Computed values

With r2SCAN+U, we obtain for Ti₂TaO₆ in P4₂nm a distance to the next valence band of its spin of 0.00 eV.
Calculations on CaCoO(AsO₄) in P2₁2₁2₁ with r2SCAN+U yield a distance to the next valence band of its spin of 0.00 eV.
With r2SCAN+U, we obtain for Mn₃SiS₂F₆ in C2 a distance to the next valence band of its spin of 0.01 eV.
With r2SCAN+U+rVV10, we obtain for Tl₂CrSnBr₆ in P-1 a distance to the next valence band of its spin of 1.00 eV.
With r2SCAN+U+rVV10, we obtain for TlFe₂SnCl₈ in P1 a distance to the next valence band of its spin of 0.50 eV.